Simulation summary

B3LYP-D4/C-PCM predicts that the oxidative attack of H2O2 on the In–As bond of the In(OH)2(H2O)–AsH2 cluster model of InAs in water (etchant 1 mol dm⁻³, 1 additional explicit solvent water, stepwise oxidation) (remark: this method missed its lab check; the metal has fewer neighbors than in many solids, so may react far more easily than its film; the metal may hold too few waters; ωB97M-V's barriers on metals are below measured ones) has a Gibbs energy change at 25 °C on going from the structure at the foot of the ωB97M-V barrier to the one at its top of 99.1 kJ/mol.

PBEsol on HSE06 geometries gives a vacancy–Ge defect pair (VO–GeZr) in m-zirconium(IV) oxide (charge -1, spin 1/2, on the O site with 3 Zr at a mean 2.09 Å, about C1 symmetry, nucleus: Zr with 6 O at 2.04 to 2.28 Å, 2.89 Å from the atom with the most spin) (remark: the isotropic part is numerically unsure by about 3 MHz; the isotropic part lacks core polarization) an isotropic component of the ⁹¹Zr hyperfine tensor of -17.7 MHz.

ωB97M-V/SMD//B3LYP-D4 predicts that H3PO4-mediated Y–O bond scission in the Y2O3 model cluster YF2(H2O)-OY(OH)2(H2O) in water (with 3 extra explicit water molecules and 1 M etchant, route where the new group first attaches to the metal) (remark: this method missed its lab check; the change with temperature is unreliable; rough, as its top isn't a saddle; the metal has fewer neighbors than in many solids, so may react far more easily than its film; the metal may hold too few waters; ωB97M-V's barriers on metals are below measured ones; forms with a further bridge, which can be much lower, were left out) has a Gibbs free energy barrier at 80 °C (largest rise from the reactants or any preceding minimum) of 44.8 kJ/mol, a log10 of the Eyring rate constant per bond (s⁻¹) at 80 °C and 1 M etchant of 6.2, a Gibbs free energy barrier at 160 °C (largest rise from the reactants or any preceding minimum) of 49.1 kJ/mol and a log10 of the Eyring rate constant per bond (s⁻¹) at 160 °C and 1 M etchant of 7.0.

harmonic transition-state theory on RPBE//rev-vdW-DF2 predicts that the decomposition of Rh(CH2CHCH2)(CO)2* to Rh(CO)2* + CH2CHCH2* on C2H5-covered Al/Rh-terminated RhAl(110) at 4.0 C2H5/nm² (lateral cell area: 1.01 nm²) (remark: DFT didn't follow the whole path; may be too fast, as any rise to the separated fragments isn't counted) has a log10 of the reactive uptake coefficient at 300 °C, excluding site blocking by the layer of -21.8.

PBEsol with a finer k-mesh on r2SCAN+rVV10 geometries gives a short-circuited Ir(111)/Hf0.5Zr0.5O2(111)/Ir(111) capacitor with the film in the ferroelectric Pca2_1 phase (6 cation planes thick, ordered alloy, fcc Ir strained to fit the film, abrupt single-domain model, polarization counted from cubic fluorite, with 1/2 O added and 1/2 H added for each outermost cation at its top interface, at the top electrode) (remark: the same calculation in r2SCAN+rVV10 missed its lab check; includes any change in the interface's bonding) a switching-induced shift of the electron injection barrier (P away from minus toward the electrode) of -0.31 eV.

r2SCAN+rVV10 gives the reaction PH3(g) → PH2* + H* (dissociative adsorption; PH2 goes to the Al atom and H to the N atom) at two bonded surface atoms (bare Al and bare N) on clean (10-10)-oriented AlN surface (lateral cell size 1.23 nm²) (remark: charges from the smooth valence density) a total Bader charge of the incoming gas-phase atoms at the transition state of -0.21 e and a total atomic charge from Bader analysis of the atoms that came from the gas, products adsorbed of -0.33 e.

HSE06-D3(BJ)//r2SCAN+rVV10 with a ωB97M-V cluster correction predicts that the reaction Si-H* + Cu(hfac)(vtms) → Si-Cu(vtms)* + Hhfac (ligand exchange on a hydrogen-ended surface; vtms = vinyltrimethylsilane) on Si(100)-(2×1):H (one H per dimer atom) (lateral cell size 1.18 nm²) (remark: not checked against measurements) has a maximum rise in energy from any state to a later one on the full reaction and desorption profile of 1.39 eV.

harmonic transition-state theory on r2SCAN+rVV10//rev-vdW-DF2 predicts that the reaction AlH(N(CH3)3)* → AlH* + N(CH3)3* on Al/Cu-terminated η2-CuAl(001) (axes b < c < a) (remark: the same calculation in rev-vdW-DF2 missed its lab check on barriers) has a log10 of the forward rate coefficient in s⁻¹ at 200 °C of 4.1, a log10 of the forward rate coefficient in s⁻¹ at 300 °C of 5.7, a log10 of the forward rate coefficient in s⁻¹ at 400 °C of 6.9 and a lg(k_rev/s⁻¹) at 300 °C, site-normalised, unit coverages of 5.3.

r2SCAN+rVV10 predicts that one Ga atom on free-standing monolayer InSe with one Se vacancy in the upper face (where it lands from above, in a periodic sheet of 63 atoms) has an E_HOMO − E_vac (atom side) of -4.81 eV and a LUMO energy relative to the vacuum level on the atom's side of -4.34 eV.

HSEsol gives a Mg–As defect pair (MgSi–AsSi) in alpha-quartz silicon(IV) oxide (most stable geometry for each charge state) (remark: the supercell may bias an open shell's anisotropy; not checked against measurements) a lowest eigenvalue of the elastic dipole tensor in charge state 0 (positive for lattice expansion) of -3.6 eV, a median of the three elastic dipole tensor eigenvalues for the defect with charge 0 (positive when the crystal tends to expand) of 3.2 eV and a largest eigenvalue of the defect force-dipole tensor at charge 0 (positive when the defect expands the lattice) of 12.1 eV.

HISS gives F interstitial near the amorphous Al2O3/amorphous InGaZn4O7 interface (7.0 Å into the amorphous InGaZn4O7 from interface 1, bonded to 1 In + 1 Zn at charge +1, bonded to 1 In + 1 Zn at charge -1, Fermi level at the VBM of amorphous InGaZn4O7, against F2 molecules) (remark: one site in one model; not checked against measurements) a formation energy (q = +1) of -4.22 eV, a formation energy (q = 0) of -1.99 eV and a formation energy (q = -1) of -0.69 eV.

r2SCAN+rVV10 predicts that a C atom (in C2H5O; bonded to 2 H, O and C) of the adsorbed product of the step OH* + EtOH → OEt* + H2O on hydroxylated β-Ga2O3(010) (5.8 terminal OH/nm², 5.8 bridging OH/nm²) (surface concentration Γ = 0.73 nm⁻²) (remark: the product may have lower forms) has a carbon–hydrogen bond length of 1.10 Å, a carbon–oxygen bond length of 1.42 Å, a d_C-C of 1.52 Å and a height above the topmost non-hydrogen atom of the adsorbate-free surface of 0.7 Å.

r2SCAN with HSE06 band edges predicts that Al-site Re (ReAl) in magnesium aluminium oxide spinel (under the most favourable growth conditions for the dopant, Δμ_Re = 0 eV and Δμ_Al = -4.72 eV relative to the elemental phases) (remark: not checked against measurements) has a defect formation energy of the +2 charge state for EF at the valence band edge of -3.91 eV, a defect formation energy of the +1 charge state for EF at the valence band edge of -2.17 eV, a defect formation energy of the 0 charge state for EF at the valence band edge of 2.47 eV, a defect formation energy of the -1 charge state for EF at the valence band edge of 8.23 eV, a defect formation energy of the -2 charge state for EF at the valence band edge of 15.08 eV and a defect formation energy at mid-gap of 1.42 eV.

LDA predicts that polar Pca2₁ Hf0.5Zr0.5O2 containing Ho on 6.25% of cation sites together with compensating O-site vacancies on 1.56% of O sites (zero stress, single Hf15Zr15Ho2O63 SQS cell, homogeneous polarization switching with polar and spacer layers interchanged) (remark: the same calculation in r2SCAN+rVV10 missed its lab check; real films switch at far lower fields) has an Ec (intrinsic, max. path slope, forward) of 9.5 MV/cm and an intrinsic coercive field from max. dE/dP along the path, backward switching of 8.1 MV/cm.

RPBE gives a 2Ga+1Al-backed N dangling-bond trap near SiO2 on polar-face Al0.25Ga0.75N (0.8 Å into the Al0.25Ga0.75N from interface 2, the N face, (000-1), of Al0.25Ga0.75N against SiO2, total charge 0, reaction: N-H + H′2 → N-H′ + HH′) (remark: one path at one site in one model; not checked against measurements) an energy barrier from the initial state to the transition state of 2.33 eV, a reverse reaction barrier of 2.33 eV and a reaction energy, ΔE of 0.00 eV.

ωB97M-V/C-PCM//B3LYP-D4 gives the Al-Sb hydrolysis step in acidic wet etching of AlSb (modeled by the AlCl2(H2O)-SbH2 cluster) with aqueous H3O⁺ (3 extra explicit H2O, [etchant] = 1 M, hydrolysis pathway) (remark: this method missed its lab check; includes the metal's uptake of water; the metal may hold too few waters) a ΔG of the reactant complex vs. separated reactants (25 °C) of 31.5 kJ/mol, a transition-state Gibbs energy measured from the separated reactants, for breaking of the Al-Sb bond and transfer of H, 25 °C of 32.1 kJ/mol and a product-complex free energy at 25 °C, referenced to the free reactants of -92.2 kJ/mol.